DFT (LDA) predicts that CsNa₂ in P6₃/mmc, no. 194 has a computed band gap Eg of 0.00 eV.
WC gives CoCu in P3m1, no. 156 (+0.75% biaxial strain parallel to (0001)) a computed band gap Eg of 0.00 eV.
DFT-PBEsol predicts that Fe₂Mn₂Ni₅Pt in P4mm, no. 99 (uniaxial strain ∥ [001]: -0.5%) has a computed band gap Eg of 0.00 eV.
HSE06@PBE predicts that BInN₂ in I-42d, no. 122 has a computed band gap Eg of 2.83 eV.